Calculations on vacancy-mediated migration of Hf in Pt-Al compound PtAl$_2$ (Fm-3m, cubic) (substituting for Al, as a complex with a vacant Al site) with RPBE on r2SCAN geometries (remark: not checked against measurements) yield an impurity–vacancy binding energy (positive if attractive) of 0.17 eV. With RPBE on r2SCAN geometries, we obtain for W migration by the vacancy mechanism in MoP (P-6m2) (on Mo's site, paired with a vacancy of Mo) (remark: not checked against measurements; a structure wasn't relaxed in its final electronic state) an impurity–vacancy binding energy (positive if attractive) of 0.12 eV. With RPBE on r2SCAN geometries, we obtain for vacancy-mediated migration of Ca in hafnium boride (HfB$_2$) (P6/mmm, hexagonal) (substituting for Hf, as a complex with a vacant Hf site) (remark: not checked against measurements; may not be converged with the cell's size) an impurity–vacancy binding energy (positive if attractive) of -0.33 eV. Calculations on vacancy-mediated migration of Zn in vanadium nitride (VN) (P-6m2, hexagonal) (substituting for N, as a complex with a vacant N site) with RPBE on r2SCAN geometries (remark: not checked against measurements; a structure wasn't relaxed in its final electronic state) yield an impurity–vacancy binding energy (positive if attractive) of 0.38 eV.